| Crystal | Symmetry | Method | Bulk modulus [GPa] |
|---|---|---|---|
| Ir₆Ru₄Sb₁₁Te₉ | P1, triclinic | DFT-r2SCAN | 122 |
| ordered Hf₀.₂Ti₀.₈N | R3̄m, rhombohedral | DFT-r2SCAN | 280 |
| WKO₃ | P6₃/mmc, hexagonal | r²SCAN+rVV10 | 163 |
| GeSbTe3 | R-3 | r²SCAN+rVV10 | 25 |
| Sc₂CSe | P6₃/mmc, hexagonal | DFT-r2SCAN | 124 |
| Ti3Se4Br2 | C2/m | DFT-PBEsol | 28 |
| Hg₂Y | P6/mmm, hexagonal | DFT-r2SCAN | 74 |
| Ga₂RuMg | P2₁/c, monoclinic | DFT-r2SCAN | 105 |